When P6/mmm TiB2(10-12) on Fm-3m NiO(100) is calculated with r²SCAN+rVV10 with HSE06 band edges (remark: this method failed a lab check: a barrier's change between two metals on one substrate), the Schottky barrier height for electrons is 2.33 eV and the Schottky barrier height for holes is 2.30 eV.
We ran r²SCAN+rVV10 with HSE06 band edges on Ru (0001) on an YTaO4 (−111) substrate and found that its Schottky barrier height for electrons is 1.96 eV.
We ran r²SCAN+rVV10 on monoclinic CaGa4O7 (100) with a bcc Cr (100) overlayer and found that its shortest interatomic distance across the interface is 1.92 Å and its interface dipole barrier is -0.51 eV.
We ran HSE06+SOC on Mg0.3125Zn0.6875O/ZnO on ZnO(10−10) (remark: this method failed a lab check: barrier for holes) and found that its barrier height for holes going from Mg0.3125Zn0.6875O to ZnO is -0.252 eV.
When the cubic Ge (100)/tetragonal PbTiO3 (100) interface is calculated with r²SCAN+rVV10 with HSE06 band edges, the barrier height for holes going from Ge to PbTiO3 is 2.38 eV and the barrier height for electrons going from PbTiO3 to Ge is 0.19 eV.
We ran DFT-r2SCAN on La substituting for Ti at the C54-TiSi2(010)/Si(001) interface (at a coverage of 1.35 × 10¹⁴ atoms cm⁻²) (remark: a lone dopant may differ; an idealized interface; this method failed its lab check) and found that its Schottky barrier height for electrons is 0.23 eV and its hole barrier height is 0.55 eV.
When tetragonal Fe2B (001) with an A15 W (100) overlayer is calculated with r²SCAN+rVV10, the W_sep is 6.17 J/m^2, the shortest interatomic distance across the interface is 2.18 Å and the contact potential difference Φ(W) − Φ(Fe2B) is -0.40 eV.
When monoclinic La2SiO5 (010) contacted by hexagonal AuSn (10-10) is calculated with r²SCAN+rVV10 with HSE06 band edges (remark: this method failed a lab check: a barrier's change between two metals on one substrate), the Schottky barrier height for electrons is 2.48 eV and the Schottky barrier height for holes is 3.77 eV.